Calculated properties

Task: estimate the r2SCAN meta-GGA result for CuNi$_4$Zr (F-43m).
Answer: ⟨q$_{Bader}$⟩(Zr) 1.69 e, ⟨q$_{Bader}$⟩(Ni) -0.40 e and ⟨q$_{Bader}$⟩(Cu) -0.11 e

Q: What does r2SCAN meta-GGA give for Pd$_6$Fe$_3$Cr (P2$_1$/m)?
A: The ⟨q$_{Bader}$⟩(Cr) is 0.85 e, the ⟨q$_{Bader}$⟩(Fe) is 0.69 e and the ⟨q$_{Bader}$⟩(Pd) is -0.48 e.